the gas-phase dissociative ionization e⁻ + RhF2(OH) → RhF(OH)⁺ + F + 2 e⁻ / CCSD(T)//ωB97X-D3(BJ) (remark: not checked against measurements) / thermochemical threshold energy at 0 K: 12.98 eV
a-SiO2 with a surface Si-CH3 concentration of 4.1 × 10¹⁴ cm⁻², etch step (*O)3Si(CH3) + HF(g) + NH3(g) → (*O)2SiF(CH3) + *OH + NH3(g) (HF breaking the Si-O back bond, with NH3 as the proton's relay), Si site with initial Si-O bond lengths of 1.62, 1.64 and 1.67 Å and Si-C of 1.85 Å, cleavage of the 1.62 Å bond, 1.45 nm² surface cell / r²SCAN+rVV10 (remark: not checked against measurements; a better way to the gas may need less; may include the release of crowding strain; one patch of a glass that a learned potential made; one site of one small amorphous model) / desorption energy of the gaseous product: 0.55 eV
amorphous InGaZnO_x (In/Ga/Zn molar ratio 2/1/1), O atom (neighbours Ga at 1.85 Å (which has 4 O), Zn at 1.87 Å (3 O), Zn at 2.00 Å (5 O)), defect-free quenched configuration #2, spectral broadening 1 eV, measured ZnO peak used as the energy calibration standard / r²SCAN with a full core hole (remark: not checked against measurements; a learned potential made the glass) / peak cross-section of the O K-edge absorption (1st of 4 peaks): 0.89 Mb / peak cross-section of the O K-edge absorption (2nd of 4 peaks): 0.88 Mb / peak cross-section of the O K-edge absorption (3rd of 4 peaks): 0.77 Mb / peak cross-section of the O K-edge absorption (4th of 4 peaks): 0.61 Mb
clean Ru(0001) surface, reaction [C5H14NSi]* + CoCp(CO)2 → C5H5* + [C5H14NSi]Co(CO)2* (CoCp(CO)2 = dicarbonyl(cyclopentadienyl)cobalt) at a full inhibitor layer of (dimethylamino)trimethylsilane (bound by SiMe3(NMe2) → SiC5H14N* + ½ H2; 1.9 per nm²), 1.57 nm² supercell / rev-vdW-DF2//r²SCAN+rVV10 (remark: not checked against measurements; from a constrained structure, not a true saddle) / transition-state energy (relative to the separated reactants): 2.12 eV / activation barrier (from the adsorbed state): 2.45 eV
gas-phase electron-impact dissociative ionization e + SiHFClBr → SiFClBr⁺ + H + 2e / PBE0-D3(BJ)//ωB97X-D3(BJ) (remark: not checked against measurements) / thermochemical threshold energy at 0 K: 11.86 eV
amorphous InGaZnO4 (a-InGaZnO4), O vacancy holding two H (charge +1; as two H on metals; the missing O was bonded to 2 In, 1 Ga and 1 Zn; nearest metals Ga at 2.1 Å, In at 2.2 Å, Zn at 2.3 Å, In at 2.5 Å and Zn at 3.2 Å) / LAK on r²SCAN geometries (remark: not checked against measurements; a learned potential made the glass; the structure isn't a minimum in HSE06; this form is never the stable one in HSE06) / standard deviation of the whole ESR pattern from In, Ga and H hyperfine splittings: 15.5 mT / standard deviation of the whole ESR pattern from In, Ga and H hyperfine splittings (without the nucleus that adds most): 8.7 mT / participation ratio of the spin (as a share of a cell of about 170 atoms): 0.043
a-Si3N4 with an areal density of 4.3 per nm² for NH2 and 4.3 per nm² for NH, reaction N-H* + Hf(NMe2)4 → N-Hf(NMe2)3* + HNMe2 (Hf(NMe2)4 = tetrakis(dimethylamido)hafnium) at a full inhibitor layer of dichlorodimethylsilane (bound by SiMe2Cl2 + H* → SiC2H6Cl* + HCl; 2.6 per nm²), at a gas pressure of 10 Pa, in a 1.16 nm² simulation cell / transition-state theory on optB88-vdW//r²SCAN+rVV10 (remark: not checked against measurements; its edge-sharing tetrahedra may be unusually reactive; one patch of a glass that a learned potential made; the slab has a lower form; with estimated vibrations) / log10 of the net rate per site in s⁻¹, ignoring competing reactions (150 °C): -17.6 / log10 of the net rate per site in s⁻¹, ignoring competing reactions (250 °C): -15.4 / log10 of the net rate per site in s⁻¹, ignoring competing reactions (350 °C): -13.9
aqueous cleavage of the Si-H bond of Si(NH2)3-H (a cluster model of hydrogen-rich nitride or polysilazane) by OH⁻, 1 M etchant, 3 more waters treated explicitly, associative channel, distinct from the lowest-lying path found / DLPNO-CCSD(T)/CBS//B3LYP-D4 plus ωB97M-V/SMD solvation (remark: this method missed its lab check) / Gibbs energy barrier at 25 °C (largest rise from the reactants or any minimum reached first): 67.9 kJ/mol
an isolated pair of neutral Xe and La atoms, lowest electronic state found, spin-unrestricted / scalar-relativistic Hartree-Fock (remark: unlike r2SCAN's) / net number of unpaired spins (0.9 Å apart): 1 / net number of unpaired spins (1.8 Å apart): 3 / net number of unpaired spins (2.6 Å apart): 3 / net number of unpaired spins (2.8 Å apart): 3
C on S's site in free-standing monolayer 2H-WS2 / rev-vdW-DF2 (remark: not checked against measurements) / formation energy when neutral (from graphite and α-S): 3.65 eV
amorphous Al2O3 with 7.2 OH per 100 Å² of surface, reaction O-H* + Mo(MeCp)(CO)2(NO) → O-Mo(CO)2(NO)* + MeCpH (Mo(MeCp)(CO)2(NO) = dicarbonyl(methylcyclopentadienyl)(nitrosyl)molybdenum) at a full inhibitor layer of acetic acid (bound by AcOH + OH* → C2H3O2* + H2O; 5.4 per nm²), at a gas pressure of 10 Pa, in a 1.11 nm² simulation cell / transition-state theory on rev-vdW-DF2//r²SCAN+rVV10 (remark: not checked against measurements; one patch of a glass that a learned potential made; the reference layer relaxed to a lower form; the slab has a lower form; with estimated vibrations) / log10 of the net rate per site in s⁻¹, ignoring competing reactions (150 °C): -32.5 / log10 of the net rate per site in s⁻¹, ignoring competing reactions (250 °C): -26.7 / log10 of the net rate per site in s⁻¹, ignoring competing reactions (350 °C): -22.8
reaction Al(CH3CH(CH2)CH3)2(EtCp)* → Al(CH3CH(CH2)CH3)2* + (EtCp)* on Al/Co-terminated CoAl(110) / optB88-vdW//rev-vdW-DF2 (remark: the same calculation in rev-vdW-DF2 missed its lab check; the program warned about an electronic state) / activation barrier from the adsorbed reactant: 0.45 eV
interstitial O in amorphous In-Ga-Zn oxide (In:Ga:Zn = 2:3:1), at a site where it rests at charge 0 as a peroxide ion, with O bonded to In at 2.12 Å, In at 2.19 Å, and O bonded to Ga at 2.00 Å, Ga at 2.03 Å, Fermi level at the conduction band minimum, against ½O2 / DD-PBE0 (remark: a learned potential made the glass; not checked against measurements, and a related check on crystals missed; a single hole may be bound too weakly; one site in one model) / formation energy (charge -1): -0.24 eV
Si-I, Co at a substitutional site (CoSi), charge-neutral paramagnetic centers with 1 unpaired electron, N_def = 1×10^20 cm^-3 / r²SCAN + T-matrix and Boltzmann transport (remark: this method missed its lab check; leaves out scattering by the defect's spin or reorientation; rough, as its electronic state depends on the k-points) / lattice thermal conductivity at 300 K (with only the defect's mass change): 120 W/(m K) / lattice thermal conductivity at 300 K (with only the defect's force-constant change): 49.5 W/(m K)
shorted parallel-plate capacitor made of (0001)-oriented WZ Ga0.67Sc0.33N and (111)-oriented, nitrogen-terminated NbN electrodes, single-domain film 8 cation planes thick, atomically sharp contacts, less abundant cation ordered in zigzag chains, rock-salt NbN strained to match the film, interface at the tail of the polarization vector / r²SCAN+rVV10 (remark: not checked against measurements; the electrode is strained by up to 6.2%; an electrode reconstructed) / areal density of contacts from the film's Sc to the electrode's Nb: 7.0 per nm² / shortest length of contacts from the film's Sc to the electrode's Nb: 3.22 Å / mean length of contacts from the film's Sc to the electrode's Nb: 3.22 Å / areal density of contacts from the film's Ga to the electrode's Nb: 14.1 per nm² / shortest length of contacts from the film's Ga to the electrode's Nb: 3.30 Å / mean length of contacts from the film's Ga to the electrode's Nb: 3.33 Å
the gas-phase reaction MoEt6 → MoHEt5 + C2H4 / ωB97M-V//PBE0-D3(BJ) (remark: not checked against measurements) / reaction enthalpy at 298 K: 53.3 kJ/mol / Gibbs energy of reaction at 298 K and 1 bar: 3 kJ/mol / Gibbs energy of reaction at 500 K and 1 bar: -33 kJ/mol / Gibbs energy of reaction at 700 K and 1 bar: -68 kJ/mol
reaction 8 Al(CH3CH(CH2)CH3)3(g) + TaCl5(g) → Al3Ta(s) + 5 Al(CH3CH(CH2)CH3)2Cl(g) + 14 CH3C(CH2)CH3(g) + 7 H2(g) / optB88-vdW//rev-vdW-DF2 (remark: this method missed its lab check, putting depositions too far uphill) / electronic reaction energy: 7.02 eV / reaction free energy with each gas at 1 bar (200 °C): -7.12 eV / reaction free energy with each gas at 1 bar (300 °C): -9.65 eV / reaction free energy with each gas at 1 bar (400 °C): -12.18 eV
wz-AlN:In,La with 8.33% In and 8.33% La as percentages of all cation sites, 0 GPa, Al40In4La4N48 quasirandom supercell, single configuration / r²SCAN+rVV10 / mean Born effective charge of Al (perpendicular to c): 2.59 e / mean Born effective charge of Al (along c): 2.71 e / mean Born effective charge of In (perpendicular to c): 2.72 e / mean Born effective charge of In (along c): 2.95 e / mean Born effective charge of La (perpendicular to c): 3.80 e / mean Born effective charge of La (along c): 3.82 e
gas-phase ion-pair formation e⁻ + InBr3(SMe2) → InBr2(SMe2)⁺ + Br⁻ + e⁻ / PBE0-D3(BJ)//ωB97X-D3(BJ) (remark: not checked against measurements) / thermochemical threshold energy at 0 K: 6.77 eV
amorphous InGaZnO_x (In/Ga/Zn molar ratio 1/2/1), O atom (bonded to 3 Ga at 1.86 to 1.94 Å), quenched structure 1, no defects / r²SCAN with semicore states (remark: such values missed their lab check; a learned potential made the glass) / quadrupole coupling C_Q of ¹⁷O: 4.90 MHz
Ge–H bond oxidation in Ge(OH)3-H by aqueous peracetic acid (PAA), explicit solvation by 3 extra waters, 1 molar etchant, oxidation in more than one elementary step / PBE0-D3(BJ)/SMD//B3LYP-D4 (remark: this method missed its lab check; the change with temperature is unreliable; B3LYP-D4 and ωB97M-V disagree, so the saddle may be misplaced; ωB97M-V's barriers for Ge and SiGe are far above those from measured etch rates) / log10 of the Eyring rate per bond in s⁻¹ (80 °C, 1 mol/L of etchant): -4.9
hydroxylated monoclinic ZrO2 (-111) facet with 4.5 μ-OH groups per nm², C atom (in C6H18N3O3Zr; bonded to 3 H and N; one of 5 alike) of the adsorbed product of the step O-Zr(NMe2)3* + O3 → O-Zr(NMe2)2(NMeCH2-OOOH)* (earlier: Zr(NMe2)4 binds at O-H and loses NMe2 as HNMe2), at a coverage of 0.75/nm² / HSE06 ΔSCF on r²SCAN+rVV10 geometries (remark: its lab check passed, but had no case like this; the product may have lower forms) / core-level C 1s binding energy (from the vacuum level of the adsorbate-free surface, calibrated to one measured line): 290.49 eV
HI adsorbed on the W(110) surface / rev-vdW-DF2 / zero-point energy change on adsorption: 0.02 eV / net Bader charge on the adsorbate: -0.06 e / work function change on adsorption (one adsorbate per 1.14 nm²): -0.52 eV / highest harmonic wavenumber of the adsorbate: 1570 cm-1
freestanding (-111)-oriented monoclinic Hf0.5Zr0.5O2 (P21/c) thin film with a thickness of 6 cation layers, Hf and Zr in alternate planes, bare, doped with 1 Sr for Hf and 1 O vacancy per 44 Å² cell, dopants in the outermost cation layer / one-shot HSE06 on r²SCAN+rVV10 orbitals and geometries (remark: not checked against measurements; the k-mesh can miss a band edge) / ionisation energy (face near the dopants): 6.29 eV / ionisation energy (far face): 7.59 eV / electron affinity (face near the dopants): 1.14 eV / electron affinity (far face): 2.44 eV / theoretical band gap (counting any surface states): 5.1 eV
LaAl2 [#227], La vacancy (VLa) / PBEsol (remark: the same calculation in r2SCAN missed its lab check on diffusion in compounds) / effective formation energy (stoichiometric crystal at 300 °C): 1.47 eV
8-formula-unit anatase TiO2 cell containing 4 Sc_Ti and 2 oxygen vacancies (V_O), lowest-energy configuration in the search, zero-stress geometry, symmetry C2/m, a ≤ b along the parent anatase axes / PBEsol on r²SCAN+rVV10 geometries (remark: this method missed its lab check; the anatase cell is partly reconstructed) / optical permittivity along a: 4.51 / optical permittivity along b: 4.66 / optical permittivity along c: 4.80
gas-phase electron-impact dissociative ionization MoBr(CO)3 + e⁻ → CO⁺ + MoBr(CO)2 + 2e⁻ / B2GP-PLYP-D3(BJ)//ωB97X-D3(BJ) (remark: not checked against measurements; a ground state's spin is unsure) / thermochemical threshold energy at 0 K: 16.16 eV
C2H5* → CH3CH* + H* on Co/Si-terminated CoSi2(110) / rev-vdW-DF2 / C-H distance in the transition state (breaking bond): 1.71 Å / magnitude of the transition state's imaginary frequency (rigid slab): 453 cm-1 / net Bader charge on the adsorbate in the transition state: -1.00 e / zero-point correction to the forward barrier: -0.14 eV
vacuum-separated HfO2 (101) slab containing 8 cation planes and constructed from the non-centrosymmetric orthorhombic structure (space group Pca2_1), biaxially strained by +1.5%, bare surfaces, polar axis [001] / HSE06 on r²SCAN+rVV10 geometries (remark: not checked against measurements; it may have no barrier to the lower form; only metastable; the k-mesh can miss a band edge) / ionisation energy (polarization's positive face): 5.26 eV / ionisation energy (polarization's negative face): 7.50 eV / electron affinity (polarization's positive face): 1.64 eV / electron affinity (polarization's negative face): 3.87 eV / theoretical band gap (counting any surface states): 3.6 eV
Cu3SbS4 [Pmn21], r2SCAN structure, axes c < b < a / LAK (remark: its Fermi surface is small, so slight doping could change this greatly; it has a gap, or nearly one, in some functional, so may be no metal) / product ρλ of resistivity and mean free path (constant mean free path, along a): 3680 ×10⁻¹⁶ Ω m² / product ρλ of resistivity and mean free path (constant mean free path, along b): 4440 ×10⁻¹⁶ Ω m² / product ρλ of resistivity and mean free path (constant mean free path, along c): 5070 ×10⁻¹⁶ Ω m² / product ρλ of resistivity and mean free path (constant mean free path, from the conductivity's mean over directions): 4320 ×10⁻¹⁶ Ω m²
(10-10) face of wurtzite-phase ZnO, initially adsorbate-free, following hydrogen uptake of 11.9 atoms/nm², 1.34 nm² surface cell / r²SCAN+rVV10 (remark: from a provisional projection) / mean H-Zn ICOHP (added H bonded to 1 Zn): -3.07 eV / mean H-Zn bond order ICOBI (added H bonded to 1 Zn): 0.56
(110) surface of molybdenum with a 2×1 superstructure of oxygen in threefold hollows at half-monolayer coverage, Cl atom (bonded to Si, and to Mo of the surface) of intact adsorbed SiMe3Cl, at a coverage of 0.89/nm² / r²SCAN+rVV10 (remark: at best metastable, as a reacted form is lower) / bond length Cl-Si: 2.15 Å / bond length Cl-Mo (to the surface): 2.82 Å / height above the adsorbate-free surface's top heavy atom: 1.5 Å